With DFT-r2SCAN, we obtain for TmCuB5O10 (space group #72) a density-of-states mass of conduction electrons of 15 mₑ, an electron effective density of states (Nc) at 300 K of 1.5e+21 per cm³, a CB1–CB2 separation within the CBM spin channel of 0.00 eV, an energy offset to the CBM of the other spin channel of 3.30 eV, a hole effective mass mp* of 8.3 mₑ and a m*_DOS,h of 4.6 mₑ. With DFT-r2SCAN, we obtain for Ba2AuIn3Sn4 (space group #115) a formation energy from the elements of -0.5 eV per atom.